{"formula": "PtSO4", "sg": "C2/c", "xc": "DFT-HSE06", "calculated least direct gap [eV]": 3.66, "calculated band gap with spin-orbit coupling [eV]": 3.56, "calculated least direct gap with spin-orbit coupling [eV]": 3.56}
{"formula": "FeIrAl2", "sg": "P4/mmm", "xc": "DFT-r2SCAN", "mean Bader basin volume (Fe) [Å³]": 17.3, "mean Bader basin volume (Ir) [Å³]": 23.5, "mean Bader basin volume (Al) [Å³]": 5.8}
{"formula": "Tm3Fe4Ge4", "sg": "Immm", "xc": "DFT-r2SCAN", "electrons per atom (filled shells, Tm 5d)": 2.3, "band centre from the Fermi level (filled shells, Tm 5d) [eV]": -2.85, "electrons per atom (filled shells, Fe 3d)": 6.7, "band centre from the Fermi level (filled shells, Fe 3d) [eV]": -2.64, "electrons per atom (filled shells, Ge 4s)": 1.4, "band centre from the Fermi level (filled shells, Ge 4s) [eV]": -9.24}
{"formula": "RbPu3O9", "sg": "P-1", "xc": "r²SCAN+U", "electrons per atom (filled shells, Rb 4p)": 6.0, "band centre from the Fermi level (filled shells, Rb 4p) [eV]": -10.91, "electrons per atom (filled shells, Pu 6d)": 1.5, "band centre from the Fermi level (filled shells, Pu 6d) [eV]": -4.24, "electrons per atom (filled shells, Pu 5f)": 4.7, "band centre from the Fermi level (filled shells, Pu 5f) [eV]": -2.47}
{"formula": "Ba2Sr4Sb3F2", "sg": "I4/mmm", "xc": "r²SCAN+rVV10", "plasma frequency [eV]": 1.62, "rms Fermi velocity [×10⁵ m/s]": 2.24, "resistivity times mean free path [×10⁻¹⁶ Ω m²]": 49.9, "lowest plasma frequency [eV]": 0.56, "highest plasma frequency [eV]": 1.94, "resistivity times mean free path along best axis [×10⁻¹⁶ Ω m²]": 35.8}
{"formula": "ZrCrMn", "sg": "Imma", "xc": "DFT-r2SCAN", "permittivity at 633 nm (ε1)": 3.5, "permittivity at 633 nm (ε2)": 24}
{"formula": "Ti3VAl2", "sg": "Cmmm", "xc": "DFT-r2SCAN", "states at the Fermi level [per eV per atom]": 0.69}
{"formula": "BaMgPtGe2", "sg": "I-4m2", "xc": "DFT-r2SCAN", "mean interband ε2 from 800 to 2500 nm": 18}
{"formula": "Zr4RhPd", "sg": "P4/mcc", "xc": "DFT-r2SCAN", "field gradient Vzz (Zr) [×10²¹ V/m²]": 7.56, "field gradient's asymmetry (Zr)": 0.86, "quadrupole coupling size (Zr) [MHz]": 32.2, "highest NQR line (Zr) [MHz]": 8.70, "field gradient Vzz (Rh) [×10²¹ V/m²]": -8.83, "field gradient's asymmetry (Rh)": 0.00}
{"formula": "ThMo6S8", "sg": "R-3", "xc": "r²SCAN + SOC", "valence spin splitting [meV]": 0.00, "valence spin splitting coefficient α [eV Å]": 0.00, "conduction spin splitting [meV]": 0.00, "conduction spin splitting coefficient α [eV Å]": 0.00}
{"formula": "Nb2RhPd", "sg": "P4/mmm", "xc": "DFT-r2SCAN", "mean Bader charge (Nb) [e]": 0.97, "mean Bader charge (Rh) [e]": -0.98, "mean Bader charge (Pd) [e]": -0.96}
{"formula": "Sc4Ni2InSi4", "sg": "C2/m", "xc": "DFT-r2SCAN", "mean Bader basin volume (Sc) [Å³]": 11.2, "mean Bader basin volume (Ni) [Å³]": 14.8, "mean Bader basin volume (In) [Å³]": 24.9, "mean Bader basin volume (Si) [Å³]": 20.5}
{"formula": "PbCu2(SeO3)2Br2", "sg": "Cmcm", "xc": "r²SCAN+U", "nearest neighbours (Se–O) [Å]": 1.71, "nearest neighbours (Cu–O) [Å]": 1.94, "nearest neighbours (Pb–O) [Å]": 2.75, "nearest neighbours (Pb–Br) [Å]": 3.06}
{"formula": "Ba2ZrW2N6", "sg": "R-3m", "xc": "r²SCAN + SOC", "valence spin splitting [meV]": 0.00, "valence spin splitting coefficient α [eV Å]": 0.00, "conduction spin splitting [meV]": 0.00, "conduction spin splitting coefficient α [eV Å]": 0.00}
{"formula": "Sc2Se3", "sg": "P-1", "xc": "r²SCAN + SOC", "valence spin splitting [meV]": 0.00, "valence spin splitting coefficient α [eV Å]": 0.00, "conduction spin splitting [meV]": 0.00, "conduction spin splitting coefficient α [eV Å]": 0.00}
{"formula": "Ba3Hf2MoO9", "sg": "C2/m", "xc": "r²SCAN+U", "mean Bader basin volume (Ba) [Å³]": 21.9, "mean Bader basin volume (Hf) [Å³]": 9.8, "mean Bader basin volume (Mo) [Å³]": 10.4, "mean Bader basin volume (O) [Å³]": 13.2}
{"formula": "Nd2MgGe2", "sg": "P4/mbm", "xc": "DFT-r2SCAN", "unscreened plasma energy of free electrons [eV]": 2.50, "least unscreened plasma energy over polarisations [eV]": 2.23, "lowest plasmon [eV]": 14.11, "sunlight absorbed by an opaque piece [%]": 53, "daylight through a 10 nm film [%]": 23, "width of hyperbolic range [eV]": 0.00}
{"formula": "Ra2PtH4", "sg": "I4/mmm", "xc": "DFT-r2SCAN", "nearest neighbours (Pt–H) [Å]": 1.66, "nearest neighbours (Ra–H) [Å]": 2.70}
{"formula": "Sc2Ni6Ga", "sg": "C2/m", "xc": "DFT-r2SCAN", "formation energy [eV/atom]": -0.41}
{"formula": "ScCoAl", "sg": "Pnma", "xc": "DFT-r2SCAN", "states at the Fermi level [per eV per atom]": 0.48}
{"formula": "Hf2SnP", "sg": "P63/mmc", "xc": "DFT-r2SCAN", "permittivity at 633 nm (ε1)": 3.3, "permittivity at 633 nm (ε2)": 20}
{"formula": "CrGeSbO6", "sg": "P42nm", "xc": "r²SCAN+U", "electron effective mass [m_e]": 0.38}
{"formula": "Sr2Ca6Ni", "sg": "Fm-3m", "xc": "DFT-r2SCAN", "field gradient Vzz (Sr) [×10²¹ V/m²]": 0.00, "field gradient Vzz (Ca) [×10²¹ V/m²]": -1.64, "field gradient's asymmetry (Ca)": 0.00, "quadrupole coupling size (Ca) [MHz]": 1.62, "highest NQR line (Ca) [MHz]": 0.348, "field gradient Vzz (Ni) [×10²¹ V/m²]": 0.00}
{"formula": "Pt6Zn8Ga", "sg": "R-3", "xc": "DFT-r2SCAN", "interband ε2 (0.5 eV)": 70, "interband ε2 (0.75 eV)": 55, "interband ε2 (1 eV)": 37, "interband ε2 (1.25 eV)": 25, "interband ε2 (1.5 eV)": 14, "interband ε2 (2 eV)": 9.1}